Simulation summary

Formula	Space group	System	Functional	Remark	Result
TiSi2O6 glass	-	one NH3 molecule, at one cell's bottleneck, in a ring of 3 Ti, 3 Si and 6 O atoms, centred 1.84 Å from the nearest atom of the undisturbed glass, closest contact H to O 2.00 Å	r²SCAN+rVV10	a learned potential made the glass	length of the hop over the barrier 4.2 Å; largest net move of an atom of the glass in the hop over the barrier 0.4 Å; barrier of that single hop from its shallower side (at coarser settings) 0.67 eV; barrier of that single hop from its deeper side (at coarser settings) 1.02 eV
GaN(10-10) with all outermost Ga and N atoms singly capped by F and H respectively	-	etch step *GaF + HF(g) → *GaF-F + H (on 1 N) (HF splitting its H-F bond), 0.99 nm² cell	HSE06-D3(BJ)//r²SCAN+rVV10	not checked against measurements; a higher saddle may lie on the way; the saddle covers only a later part of the step	activation barrier (from the adsorbed state) 1.95 eV; transition-state energy (relative to the separated reactants) 1.41 eV
reaction MoH2Cp2* → MoHCp2* + H* on Mo(321) precovered with 6.6 CO per nm²	-	1.67 nm² cell	harmonic transition-state theory on rev-vdW-DF2	this method missed its lab check on clean surfaces' barriers; an adsorbate's ring lies on the surface, and has nearly left its metal; may be too fast, as any rise to the separated fragments isn't counted	log10 of the forward rate constant in s⁻¹ (200 °C) 9.3; log10 of the forward rate constant in s⁻¹ (300 °C) 10.0; log10 of the forward rate constant in s⁻¹ (400 °C) 10.5
H-terminated Ge(001)-(2×1)	-	reaction CH3(g) + H* → CH4(g) (abstraction by a radical) at a surface Ge atom, 2.56 nm² cell	r²SCAN+rVV10	-	zero-point correction to the activation barrier (from the adsorbed state) 0.00 eV; zero-point correction to the transition-state energy (relative to the separated reactants) 0.04 eV; zero-point correction to the adsorption energy before reaction 0.04 eV; zero-point correction to the reaction energy (from the separated reactants to the separated products) 0.20 eV
carborundum (SiC)	No. 216	W substituting for Si at the Si core of a 90° Shockley partial, Burgers vector 1/6⟨112⟩, line along ⟨110⟩, glide plane (111), core structure: glide set, with the double-period reconstruction, one defect per 12.3 Å of line	r²SCAN	this method missed its lab check in Si	binding energy to the dislocation (positive if they attract, charge +1) 1.07 eV; binding energy to the dislocation (positive if they attract, charge +2) 0.74 eV; binding energy to the dislocation (positive if they attract, charge 0) 1.24 eV
zinc-blende gallium(III) phosphide	-	Re_Ga, in its lowest form at each charge	r²SCAN	not checked against measurements	transition level above valence band (0/-1) 1.59 eV; pressure coefficient of the transition level's height above the valence band (0/-1) -2 meV/GPa; pressure coefficient of the transition level's depth below the conduction band (0/-1) -18 meV/GPa
2H-WS2 (P63/mmc) with F on 1% of the S sites (3.7×10²⁰ cm⁻³)	-	bulk layered crystal, periodic array of neutral dopants, at the undoped r2SCAN+rVV10 lattice, site symmetry m, no spin-orbit coupling	LAK on r²SCAN+rVV10 geometries	not checked against measurements; another form is close in energy, and other methods may prefer it	energy of the conduction valley at 0.25 of the way from K to H relative to the band edge (undoped host) 0.164 eV; change on doping in the energy of the conduction valley at 0.25 of the way from K to H relative to the band edge 0.006 eV
CoO(s)	Fm-3m	etch reaction CoO(s) + 2 HCl(g) + PMe3(g) → CoCl2(PMe3)(g) + H2O(g)	RPBE//r²SCAN+rVV10	only r2SCAN+rVV10 has a lab check's verdict; another spin state is close in energy	overall reaction energy per atom removed -1.62 eV
O vacancy with 2 H atoms added near the interface between amorphous Al2O3 and β-Ga2O3(-201)	-	0.7 Å into the amorphous Al2O3 from interface 2	r²SCAN	one site in one model; a lower structure may be missing; the passivant doesn't stay bonded at the defect; its depth differs with its charge; not checked against measurements	binding energy (positive if bound) relative to 2 separate atoms of interstitial H 4.3 Å into the β-Ga2O3 (Fermi level at the VBM of β-Ga2O3) 0.05 eV; binding energy (positive if bound) relative to 2 separate atoms of interstitial H 4.3 Å into the β-Ga2O3 (Fermi level at mid-gap of β-Ga2O3) 0.05 eV
wurtzite GaN with 8.33% of the anions replaced by P	-	stress-free, Ga48P4N44 cell	DFT-LDA	not checked against measurements	static permittivity perpendicular to c (at fixed strain) 10.40; static permittivity along c (at fixed strain) 11.74
interstitial O near the interface of Al2SiO5 on GaN(0001)	-	1.3 Å into the amorphous Al2SiO5 from interface 2, the N face, (000-1), of GaN against Al2SiO5, bonded to 2 Al + 1 Si at charge +2, bonded to 3 Al at charge -2	HSE	one site in one model; shallow levels aren't counted; includes a wider rearrangement of the stack; the defect moves or rebonds away from this site; its depth differs with its charge	stable charge with the Fermi level at the VBM of GaN 1 e; stable charge with the Fermi level at the CBM of GaN -2 e
OH-terminated amorphous Al2O3 (7.2 OH nm⁻²)	-	band of the O-H stretch of hydrogen-bonded OH bonded to two Al (the higher in wavenumber of 2 such; one mode per cell), 1.1 nm² cell	GGA-PBEsol	one small patch, and a learned potential made the glass	mean length of the stretching bonds 0.995 Å
wurtzite GaN co-doped with Be (25% of cation sites) and Hf (25% of cation sites)	-	stress-free, one quasi-random Ga24Be12Hf12N48 cell, uniform polarization reversal through the layered hexagonal structure	r²SCAN+rVV10	-	mean travel of the anions relative to the cations 1.046 Å; effective charge of an anion over its travel -2.93 e
wurtzite AlN	P63mc	O on N's site next to Ti on Al's site, charge 0, spin 1, about Cs symmetry, nucleus: Ti with 3 N at 2.06 to 2.14 Å and 1 O at 2.16 Å, part of the defect and with the most spin	PBEsol on HSE06 geometries	transition-metal guests' couplings missed their lab check; the orbital term is left out, and may be large	axial ⁴⁷Ti hyperfine coupling b (A∥ = a + 2b) -2.98 MHz
t-Hf0.5Zr0.5O2 (space group P42/nmc) with 3.12% Sr on cation sites, 1.56% compensating V_O and 1.56% uncompensated V_O, each per O site	-	stress-free, one quasi-random Zr16Hf15SrO62 cell	HSE06 on r²SCAN+rVV10 geometries	not checked against measurements; the tetragonal cell is distorted, and is tetragonal only on average	highest filled level relative to the polar Pca21 phase's (aligned at the anions) 0.19 eV; lowest empty level relative to the polar Pca21 phase's (aligned at the anions) 0.09 eV
an adlayer of N(CH3)2 on Al/Cu-terminated η2-CuAl(001) (axes b < c < a)	-	1.23 nm² cell	RPBE//rev-vdW-DF2	not checked against measurements; the surface itself rearranges; may be far too high, as forms that rebuild the surface were set aside	mean formation energy per adsorbate (6.5 per nm², against CH4(g), NH3(g) and H2(g)) 3.18 eV
gaseous GeHMe2	-	name: hydridodimethylgermanium	G0W0@ωB97X-D3(BJ)//ωB97X-D3(BJ)	not checked against measurements	binding energy of occupied level 1 (counted from the highest, with levels of like energy grouped) 7.9 eV; binding energy of occupied level 2 (counted from the highest, with levels of like energy grouped) 10.8 eV; binding energy of occupied level 3 (counted from the highest, with levels of like energy grouped) 11.0 eV; binding energy of occupied level 4 (counted from the highest, with levels of like energy grouped) 11.2 eV; binding energy of occupied level 5 (counted from the highest, with levels of like energy grouped) 11.5 eV; binding energy of occupied level 6 (counted from the highest, with levels of like energy grouped) 14.1 eV
beta-gallia	No. 12	(Hf_Ga + Ca_Ga) complex, charge 0, on the Ga site with 6 O at 1.94 to 2.07 Å	r²SCAN	such values missed their lab check	initial-state O 1s binding-energy shift from the perfect crystal (one atom 1.4 Å from the defect's centre) -0.22 eV; initial-state O 1s binding-energy shift from the perfect crystal (one atom 1.6 Å from the defect's centre) -0.23 eV; initial-state O 1s binding-energy shift from the perfect crystal (one atom 2.6 Å from the defect's centre, the lower in value of 2 sorts there) -0.83 eV; initial-state O 1s binding-energy shift from the perfect crystal (one atom 2.6 Å from the defect's centre, the higher in value of 2 sorts there) 0.30 eV; initial-state O 1s binding-energy shift from the perfect crystal (one atom 2.7 Å from the defect's centre, the lower in value of 2 sorts there) -0.52 eV; initial-state O 1s binding-energy shift from the perfect crystal (one atom 2.7 Å from the defect's centre, the higher in value of 2 sorts there) 0.02 eV
niobium trialuminide (NbAl3)	No. 139	D022 structure, under a constant hydrostatic pressure of 8 GPa, in tension along [100], other stresses relaxed, stress and strain counted from the hydrostatic state	GGA-PBEsol	-	true tensile stress (at 13.8% tensile strain) 25.1 GPa; true tensile stress (at 14.4% tensile strain) 25.2 GPa
one additional Ag atom in an amorphous SiO2 network carrying one OH group per six Si atoms	-	charge +1, mean over cells	r²SCAN	the glass is a bond-switching model	Bader charge of Ag (at the start of migration) 0.75 e; net spin moment (at the start of migration) 0.0 μB; distance from Ag to its nearest atom (at the start of migration) 2.35 Å; strain energy of the glass (at the start of migration) 0.37 eV
reaction Si2H6* → 2 SiH3* on Ni/Si-terminated NiSi(111) precovered with 0.6 iPr-dad per nm²	-	1.54 nm² cell, iPr-dad: 1,4-diisopropyl-1,4-diazabutadiene	optB88-vdW//rev-vdW-DF2	the same calculation in rev-vdW-DF2 missed its lab check on clean surfaces' barriers; the clean surface's value is doubtful; the clean surface's cell may differ in width	energy of the transition state less that on the clean surface, both relative to the gas -0.14 eV
single Mn adatom on 3% biaxially tensile-strained Cu(110)	-	-	r²SCAN+rVV10	this method missed its lab check on metal adatoms; one such structure, met by chance	adsorption energy from the free atom, once it has entered or rearranged the surface -3.383 eV
hexagonal La2O3	P-3m1	Si on La's site next to interstitial H, charge +2, C1 but nearly Cs symmetry, local vibrational mode: the highest of 7, mainly a stretch of O-H	r²SCAN	may depend on the cell's size and k-points	harmonic wavenumber 3561 cm-1; harmonic wavenumber (D in place of the defect's H) 2591 cm-1; harmonic wavenumber (¹⁸O in place of ¹⁶O at an O 0.97 Å from the defect's H) 3549 cm-1
N-vacancy–2H complex near the interface of an Al2O3 overlayer on GaN(0001)	-	6.2 Å into the GaN from interface 2, the N face, (000-1), of GaN against Al2O3	HISS	one site in one model; the passivant doesn't stay bonded at the defect; the same calculation in HSE06 missed its lab check	transition level above valence band of GaN (+3/+1) 1.19 eV
amorphous oxide with a metal composition of In:Ga:Zn = 1:3:6	-	O atom (bonded to 1 Ga and 3 Zn; 3.71 Å from the defect) at an O vacancy (charge 0; the missing O was bonded to 1 Ga and 2 Zn; nearest metals Zn at 1.3 Å, Ga at 1.6 Å, Ga at 2.8 Å, Zn at 2.9 Å and Zn at 3.4 Å)	HSE06 on r²SCAN geometries	such values missed their lab check; a learned potential made the glass	quadrupole coupling C_Q of ¹⁷O 5.94 MHz
moly disilicide (MoSi2)	No. 139	O diffusing interstitially	r²SCAN+rVV10 on rescaled r²SCAN geometries	not checked against measurements	migration barrier for diffusion within the (001) plane (without zero-point energy) 0.91 eV; migration barrier for diffusion within the (001) plane (with zero-point energy from r2SCAN) 0.86 eV
amorphous oxide with a metal composition of In:Ga:Zn = 3:2:1	-	O atom (bonded to 4 In; to 3 In without the defect; 3.58 Å from the defect) at an O vacancy (charge +2; the missing O was bonded to 2 In, 1 Ga and 1 Zn; nearest metals Ga at 2.0 Å, In at 2.1 Å, Zn at 2.2 Å, In at 2.2 Å and In at 3.4 Å)	r²SCAN	such values missed their lab check; a learned potential made the glass	quadrupole coupling C_Q of ¹⁷O 2.04 MHz; field-gradient asymmetry η 0.78
carbon (C)	No. 227	(N_C + Be_C) complex, in its lowest form at each charge	r²SCAN	-	lowest principal value of the elastic dipole (positive if it expands the crystal) (charge -1, Fermi level at the valence band top) 7.7 eV; middle principal value of the elastic dipole (positive if it expands the crystal) (charge -1, Fermi level at the valence band top) 9.2 eV; highest principal value of the elastic dipole (positive if it expands the crystal) (charge -1, Fermi level at the valence band top) 9.2 eV
SiH3SiHSiH3 adsorbed on Co/Si-terminated CoSi(100) precovered with 1.3 iPr-amd per nm²	-	1.56 nm² cell, iPr-amd: N,N'-diisopropylacetamidinate	r²SCAN+rVV10//rev-vdW-DF2	the same calculation in rev-vdW-DF2 missed its lab check on clean surfaces; the slab's lower magnetic state isn't used; the clean surface's cell may differ in width	change in adsorption energy from the clean surface (positive if weaker) 0.92 eV
near-interface V_Si at Al2O3/4H-SiC(0001)	-	5.9 Å into the 4H-SiC from interface 1, the Si face, (0001), of 4H-SiC against Al2O3, at a site bonded to 4 C	HSE	one site in one model; the defect moves or rebonds away from this site; this method missed its lab check; includes rebonding	vertical level above valence band of 4H-SiC (charge 0 to -1) 2.87 eV; relaxation energy after the vertical transition (charge 0 to -1) 0.80 eV; vertical level above valence band of 4H-SiC (charge -1 to 0) 1.04 eV; relaxation energy after the vertical transition (charge -1 to 0) 1.03 eV; mass-weighted displacement ΔQ between the charge states (0/-1) 9.3 amu^½ Å
ruthenium monosilicide (RuSi)	No. 221	vacancy-assisted In migration, on Si's site, paired with a vacancy of Si, rich limits set by the pure elements or spontaneous vacancies, ignoring other compounds	r²SCAN	this method missed its lab check; diffusion in real samples may be far faster	activation energy of diffusion with equilibrium vacancies (Ru-rich) 2.39 eV; activation energy of diffusion with equilibrium vacancies (Si-rich) 2.66 eV
Pt(CH3)(cod) adsorbed on Pt(111)	-	cod: 1,5-cyclooctadiene	rev-vdW-DF2	-	shortest bond from adsorbate Pt to surface Pt 2.57 Å; shortest bond from adsorbate C to surface Pt 2.12 Å; longest Pt-C bond length within the adsorbate 2.24 Å; longest C-C bond length within the adsorbate 1.54 Å